ωB97X-D3(BJ) predicts that the saddle point for the gas-phase NbI5 + Al(C2H5)3 → Nb(C2H5)I4 + Al(C2H5)2I ligand-exchange reaction (step 1 of 2 along the singlet reaction coordinate) has a Al-I distance (bond that the reaction forms) of 3.47 Å and a Al-I Mayer bond order (bond that the reaction forms) of 0.09.